At the GGA-PBEsol level, the (10-11) surface of Hf4C3 (space group R-3m) (8.5 Å film) shows a work function of 4.36 eV. According to r²SCAN, the (110) surface of GaCuPt$_4$ (space group C2/m, No. 12) (10.8 Å thick layer) has a work function of 4.87 eV. According to v2-sregTM, the (001) surface of Cu$_2$PdPt$_8$ (space group C2/m, No. 12) (11.8 Å thick layer) has a work function of 5.20 eV. At the GGA-PBEsol level, a (110)-oriented slab of AgPd$_2$Sb (~9 Å thick, indexed on the ordered crystal's axes) shows a work function of 4.69 eV. According to HSE12s, the (010) surface of IrTiSc (space group Pnma, No. 62) (8.6 Å thick layer) has a work function of 3.82 eV. According to vdW-DF-C09, the (001) surface of NiZrSi (space group I4/mmm, No. 139) (6.5 Å thick layer) has a work function of 2.51 eV. At the GGA-PBEsol level, a (100)-oriented slab of NbTi$_2$C (ca. 10 Å thick, in the ordered crystal's own setting, outermost Ti sites occupied by Hf) shows a work function of 3.93 eV. According to PBEsol+SOC, the (10-10) surface of IrNi (space group R-3m) (5.3 Å film) has a work function of 5.13 eV. According to GGA-PBEsol, the (0001) surface of tricopper silicide (space group P6$_3$/mmc, No. 194) (8.1 Å thick layer) (remark: doubtful) has a work function of 4.84 eV. At the GGA-PBEsol level, a (11$\bar{2}$0)-oriented slab of Al$_4$PtCo$_2$Ru (approximately 8 Å thick, {110} in cubic notation, with gallium replacing the outermost aluminum) shows a work function of 4.94 eV. According to MS1, the (110) surface of Y2ScRh3 (space group P4/mmm) (9.3 Å film) has a work function of 3.62 eV. At the GGA-PBEsol level, the (110) surface of YPd2Ga (space group Pnma) (7.6 Å film) shows a work function of 4.04 eV. According to HSE12s, the (110) surface of PdCoV$_2$ (space group P4/mmm, No. 123) (7.4 Å thick layer) has a work function of 4.21 eV. At the vdW-DF3-opt2 level, the (100) surface of scandium nickel borocarbide (space group I4/mmm, No. 139) (10.0 Å thick layer) shows a work function of 4.71 eV. At the GGA-PBEsol level, the (101) surface of Au2In (space group I4/mcm) (11.4 Å film) shows a work function of 4.63 eV. At the r2SCAN+rVV10 level, the (100) surface of CrNb$_4$N$_5$ (space group I4/m, No. 87) (10.3 Å thick layer) shows a work function of 3.14 eV. At the LDA level, the (001) surface of neptunium dodecaboride (space group Fm$\bar{3}$m, No. 225) (7.4 Å thick layer) shows a work function of 5.35 eV. According to HISS, the (110) surface of HfAlC2 (space group P4/mmm) (13.5 Å film) has a work function of 4.65 eV. According to HSE, the (110) surface of TaMn2Si (space group Fm-3m) (4.1 Å film) (remark: doubtful) has a work function of 4.36 eV. At the GGA-PBEsol level, a (0001)-oriented slab of lithium (≈15 Å thick, Li → Mn substitution at the outermost Li sites) shows a work function of 3.70 eV. At the HSE level, a (10$\bar{1}$0)-oriented slab of AlLa$_6$Sb$_2$ (ca. 7 Å thick, in the ordered crystal's own setting, outermost La sites occupied by Lu) shows a work function of 3.15 eV. At the HSE level, a (110) film of SrLaAgIn (about 8 Å thick, with Zn for the outermost In) shows a work function of 2.79 eV. According to r²SCAN, the (11$\bar{2}$0) surface of AlAg$_3$ (space group P$\bar{6}$m2, No. 187) (8.7 Å thick layer) (remark: doubtful) has a work function of 4.28 eV. At the SOGGA level, a (010)-oriented slab of NiRb$_2$S$_2$ (ca. 11 Å thick, in the ordered crystal's own setting, outermost S sites occupied by Se) shows a work function of 3.49 eV.